Computed values

| Formula | Symmetry | Case | Theory | Remark | Result |
|---|---|---|---|---|---|
| MgCdZn₂O₄ | Pmm2 | -1% biaxial strain in the (100) plane | LDA | - | longest O bond length in the first coordination shell 2.163 angstrom; strain component in the direction normal to (100) 1.089 % |
| CdCl₂ | Pnnm | - | PBEsol | without LO-TO splitting | highest-frequency Γ mode without LO–TO splitting 275 cm^-1 |